DFT results

interstitial Cl near the a-SiO2/a-InGaZnO4 interface, on the a-InGaZnO4 side, 0.1 Å from interface 2, bonds: 1 O at charge +1, 1 In and 1 Si at charge -1 | DFT-r2SCAN (remark: one site in one model; the same calculation in HSE06 missed its lab check) | effective electron correlation energy, U_eff, of the defect in charge state 0 -0.71 eV